Calculated properties

Calculations on a neutral La monovacancy in lanthanum aluminum oxide (Imma, orthorhombic) (40-atom cell, chemical potentials of the pure elements) with SevenNet-0 (machine-learned potential) yield an E_form of 11.62 eV.
With DFT (r2SCAN), we obtain for NiTeSe (P3m1) a formation energy per atom of -0.27 eV per atom.
Calculations on HfNbN₂ (Pmma, orthorhombic) with DFT-PBE yield a near-Fermi-level density of states (DOS, window half-width ≈ 0.4 eV) of 0.404 states/eV per atom.
With DFT-PBE, we obtain for a neutral Mg monovacancy (site 2 of 2) in Mg₄ZnO₅ (R3̄m, rhombohedral) (40-atom simulation cell) (remark: doubtful) a total spin magnetic moment of the cell of 1.996 μB.